DFT results

HSE predicts that Rh on Hf's site in monoclinic HfO2 in P21/c (charge -2, spin 1/2, about C1 symmetry, nucleus: O with 2 Hf at 2.00 to 2.09 Å and 1 Rh at 2.12 Å, 2.12 Å from the atom with the most spin) has a Fermi contact hyperfine coupling a_iso of ¹⁷O of -19.5 MHz, a uniaxial hyperfine constant b of the oxygen-17 nucleus (A∥ = a + 2b) of -2.24 MHz, a nuclear quadrupole coupling constant of ¹⁷O of -3.13 MHz, an electric field gradient asymmetry parameter of 0.39, an atomic spin population (Voronoi partitioning) of 0.013 electrons and a PAW-sphere s spin population of the atom of 0.002 electrons. r²SCAN on HSE06 geometries gives the gallium-carbon pair (Ga_Al–C_O) in alpha-aluminium oxide (charge +3, spin 1/2, about C1 symmetry, nucleus: O with 3 Al at 1.84 to 1.96 Å and 1 Ga at 1.91 Å, 2.58 Å from the atom with the most spin) (remark: in a test radical the isotropic part was over 25% off the all-electron value) a Fermi contact hyperfine coupling a_iso of ¹⁷O of -19.0 MHz and a uniaxial hyperfine constant b of the oxygen-17 nucleus (A∥ = a + 2b) of -9.52 MHz.